{"formula": "PbSn7", "sg": "P-43m", "xc": "PET-MAD-S 1.6 (machine-learned potential)", "ΔHf [eV atom⁻¹]": 0.0}
{"formula": "WVTi2N2", "sg": "P4mm", "xc": "PBEsol", "ΔHf [eV atom⁻¹]": -0.6}